{"compound": "CaPd2Sn intermetallic", "space_group": "Fm-3m", "system": "wavelength: 633, thickness: 10", "method": "DFT-PBEsol", "chroma C*": 17, "share of sunlight that a flat surface absorbs [%]": 37, "share of daylight that a film 10 nm thick passes [%]": 42, "width of the hyperbolic range of photon energy [eV]": 0.00}
{"compound": "AgAl4", "space_group": "P63/mmc", "system": "wavelength: 633, thickness: 10", "method": "r²SCAN+rVV10", "chroma C*": 2, "share of sunlight that a flat surface absorbs [%]": 14, "share of daylight that a film 10 nm thick passes [%]": 8, "width of the hyperbolic range of photon energy [eV]": 0.00}
{"compound": "Lu2Sc2NH4", "space_group": "P-3m1", "system": "wavelength: 720, thickness: 10", "method": "DFT-PBE", "chroma C*": 9, "share of sunlight that a flat surface absorbs [%]": 56, "transmittance of daylight through a film 10 nm thick [%]": 44, "width of the hyperbolic range of photon energy [eV]": 0.08, "contrast of the reflectance between polarisations at 720 nm [points]": 2}
{"compound": "Ba2Zn3Se", "space_group": "R-3m", "system": "wavelength: 633, thickness: 10", "method": "DFT-PBE", "chroma C*": 21, "share of sunlight that a flat surface absorbs [%]": 50, "transmittance of daylight through a film 10 nm thick [%]": 61, "width of the hyperbolic range of photon energy [eV]": 1.01, "contrast of the reflectance between polarisations at 633 nm [points]": 29}
{"compound": "YRuAsO", "space_group": "P4/nmm", "system": "wavelength: 633, thickness: 10", "method": "DFT-r2SCAN", "chroma C*": 8, "share of sunlight that a flat surface absorbs [%]": 60, "share of daylight that a film 10 nm thick passes [%]": 25, "width of the hyperbolic range of photon energy [eV]": 0.35}